We ran transition-state theory on optB88-vdW//r2SCAN+rVV10 on ethanol adsorbed on bare copper(111) (supercell area 0.88 nm², p_gas = 10 Pa) (remark: not checked against measurements) and found that its log10 of the equilibrium fractional coverage by the intact molecule, ignoring reactions (250 °C) is -7.1.